Calculated properties

Task: estimate the optB88-vdW//rev-vdW-DF2 result for the reaction SiH4* → SiH3* + H* on Ru(0001) precovered with 7.9 O per nm² (1.02 nm² cell) (remark: the same calculation in rev-vdW-DF2 missed its lab check on clean surfaces' barriers; the top lies below the separated reactants or products).
Answer: reverse barrier referenced to the products adsorbed separately 0.04 eV and apparent activation energy relative to the gas-phase reactant -1.55 eV

Task: estimate the RPBE//rev-vdW-DF2 result for the reaction C6H6* → cyclo[CCHCHCHCHCH]* + H* on Si-terminated tetragonal MoSi2(112) precovered with 16.9 Si per nm² (in-plane cell area 1.24 nm²) (remark: the surface itself rearranges; the layer rearranges into a lower form than its reference; the layer has a lower arrangement that the search missed; counts from the reactant's rearranged layer; the top may be too high, as its layer is in a higher form than the reactant's).
Answer: reverse barrier referenced to the products adsorbed separately 2.77 eV

Task: estimate the rev-vdW-DF2 result for NH₃* → NH₂* + H* on Rh(111) precovered with 6.0 N/nm² (in-plane cell area 1.01 nm²) (remark: this method missed its lab check on clean surfaces' barriers; the layer rearranges into a lower form than its reference; the layer has a lower arrangement that the search missed).
Answer: reverse barrier referenced to the products adsorbed separately 1.05 eV

Q: What does rev-vdW-DF2 give for the reaction SiCH3* → CH3* + Si* on Mo(110) precovered with 12.5 C per nm² (1.12 nm² cell) (remark: this method missed its lab check on clean surfaces' barriers; the surface itself rearranges; the layer rearranges into a lower form than its reference; an adsorbed state may be short-lived; the layer has a lower arrangement that the search missed; the barrier may be too high, as the path starts above the reactants' lowest state; counts from the reactant's rearranged layer; the top may be too high, as its layer is in a higher form than the reactant's; may include a further rebuilding of the surface; the barrier may be too low, as DFT didn't follow the whole path)?
A: The reverse barrier referenced to the products adsorbed separately is 2.13 eV.

Q: What does r2SCAN+rVV10//rev-vdW-DF2 give for the reaction H2* → 2 H* on Ir(111) precovered with 9.7 O per nm² (1.03 nm² cell) (remark: the same calculation in rev-vdW-DF2 missed its lab check on clean surfaces' barriers; the layer rearranges into a higher form than its reference, and a lower one may exist; the barrier may be too high, as the path starts above the reactants' lowest state; a stray imaginary mode, so a lower structure may lie near; the search may have missed a lower arrangement of the layer; DFT didn't follow the whole path)?
A: The reverse barrier referenced to the products adsorbed separately is 0.64 eV.

Q: What does r2SCAN+rVV10//rev-vdW-DF2 give for the reaction Cu(acac)2* → Cu(acac)* + acac* on Al-terminated θ-CuAl2(001) precovered with 10.9 O per nm² (1.83 nm² cell, acac: acetylacetonate) (remark: the same calculation in rev-vdW-DF2 missed its lab check on clean surfaces' barriers; the surface itself rearranges; a bond is so stretched that an adsorbate may be little more than its pieces; the layer rearranges into a higher form than its reference, and a lower one may exist; an adsorbed state may be short-lived; the layer has a lower arrangement that the search missed; counts from the reactant's rearranged layer; the top may be too high, as its layer is in a higher form than the reactant's; only an estimate, as no saddle converged; further bonds break past the saddle)?
A: The reverse barrier referenced to the products adsorbed separately is 1.85 eV.

Q: What does RPBE//rev-vdW-DF2 give for the reaction CN* → C* + N* on Si-terminated CoSi2(111) precovered with 16.1 Si per nm² (in-plane cell area 1.12 nm²) (remark: the surface itself rearranges; the saddle has no imaginary mode on a rigid slab; the products may have a lower form, or attract)?
A: The reverse barrier referenced to the products adsorbed separately is 0.52 eV.

Q: What does rev-vdW-DF2 give for the reaction Si2H6* + Br* → SiH3SiH2* + HBr* on Si-terminated C54-TiSi2(111) precovered with 8.8 Br per nm² (in-plane cell area 1.36 nm²) (remark: this method missed its lab check on clean surfaces' barriers; the surface itself rearranges; an adsorbed state may be short-lived; the layer rearranges into a higher form than its reference, and a lower one may exist; the layer has a lower arrangement that the search missed; the barrier may be too high, as the path starts above the reactants' lowest state; the layer rearranges into a lower form than its reference; the search may have missed a lower arrangement of the layer; may include a further rebuilding of the surface; the layer is metastable)?
A: The reverse barrier referenced to the products adsorbed separately is 0.80 eV.

Task: estimate the RPBE//rev-vdW-DF2 result for the reaction CO2* → CO* + O* on Al/Ni-terminated NiAl(110) precovered with 8.5 CO per nm² (in-plane cell area 0.94 nm²) (remark: the surface itself rearranges).
Answer: reverse barrier referenced to the products adsorbed separately 1.30 eV and apparent activation energy relative to the gas-phase reactant 1.92 eV